Calculations on the recoil ejection of WF2 from the surface of initially bare W(110), then modified (added F: 4.7 per nm²) (kick along the outward normal to the group WF2 as a whole with ligands that it shared with its neighbours, which has 10 W-W and 3 F-W bonds to the surface and whose W lies 1.52 Å below the highest atom, 0.85 nm² cell at 0 K) with r2SCAN molecular dynamics (remark: this method missed its lab check on differences between elements' cohesive energies; the threshold for a recoil of one of its atoms alone could be quite different) yield a recoil energy threshold of 11.7 eV and a ratio of the recoil energy threshold to the removal energy with atoms held fixed of 0.90.

With r2SCAN molecular dynamics, we obtain for the recoil ejection of Cl from the surface of initially bare Cu(110), then modified (added Cl: 11.2 per nm²) (kick along the outward normal to the Cl atom, which has 2 Cl-Cu bonds to the surface and is outermost, 0.72 nm² cell at 0 K) (remark: this method missed its lab check on differences between elements' cohesive energies) a recoil energy threshold of 4.61 eV and a ratio of the recoil energy threshold to the removal energy with atoms held fixed of 1.31.

Calculations on the recoil ejection of O from the surface of fluorinated bixbyite In2O3(111), with 3.4 bridging F per nm² (kick along the outward normal to the O atom, which has 4 O-In bonds to the surface and lies 1.83 Å below the highest atom, 1.78 nm² cell at 0 K) with r2SCAN molecular dynamics (remark: not checked against measurements) yield a recoil energy threshold of 7.97 eV and a ratio of the recoil energy threshold to the removal energy with atoms held fixed of 1.22.

With r2SCAN molecular dynamics, we obtain for the recoil ejection of Hf from the surface of originally bare monoclinic HfO2(-111) to which HF has been added at 0.8 per nm² (outward normal recoil of Hf (6 Hf-O, 1 Hf-F surface bonds, depth 1.71 Å below the top atom), cell area 1.31 nm², 0 K) (remark: not checked against measurements; may be off, as the trajectory didn't conserve energy well; it passes close to another atom) a threshold recoil energy for ejection of Hf as HfFO(OH) of 24.2 eV.

With r2SCAN molecular dynamics, we obtain for the recoil ejection of SiCl from the surface of HCl-modified (0.9 nm⁻²) reconstructed a-Si3N4 surface with NH2 and NH (whole SiCl group kicked along the outward surface normal, 3 Si–N bonds to the surface, group's Si atom 2.31 Å below the topmost atom, 1.16 nm² cell, 0 K) (remark: not checked against measurements; a weaker kick already tears the group apart; a learned potential made the glass; the threshold for a recoil of one of its atoms alone could be quite different) a threshold recoil energy (at which the Si leaves as Si) of 31.1 eV.

Calculations on the recoil ejection of F from the surface of (100)-oriented aluminum with 6.3 × 10¹⁴ fluorine atoms/cm² added to its bare surface (F knocked outward at 0° to the surface normal, no atom higher, 1 F-Al bond to the substrate, 1.27 nm² supercell at 0 K) with r2SCAN molecular dynamics (remark: this method missed its lab check on differences between elements' cohesive energies) yield a recoil energy threshold of 8.03 eV and a ratio of the recoil energy threshold to the removal energy with atoms held fixed of 1.12.

With r2SCAN molecular dynamics, we obtain for the recoil ejection of Ti from the surface of initially bare TiN(100), then modified (added O: 8.4 per nm²) (kick along the outward normal to the Ti atom, which has 1 Ti-N and 4 Ti-O bonds to the surface and lies 0.25 Å below the highest atom, 0.71 nm² cell at 0 K) (remark: not checked against measurements; the free atom's calculated spin isn't the real one's) a recoil energy threshold of 19.1 eV and a ratio of the recoil energy threshold to the removal energy with atoms held fixed of 1.04.

With r2SCAN molecular dynamics, we obtain for the recoil ejection of SiCl from the surface of clean Si(100)-p(2×2) buckled-dimer surface after addition of 1.7 HCl per nm² (COM kick to SiCl along the outward normal, 3 Si-Si bonds to slab, group's Si at depth 1.94 Å from topmost atom, A_cell = 1.18 nm², T = 0 K) (remark: this method missed its lab check on differences between elements' cohesive energies; a weaker kick sends it skimming sideways, and might free it in the end; the threshold for a recoil of one of its atoms alone could be quite different) a recoil energy threshold of 9.18 eV and a ratio of the recoil energy threshold to the removal energy with atoms held fixed of 1.49.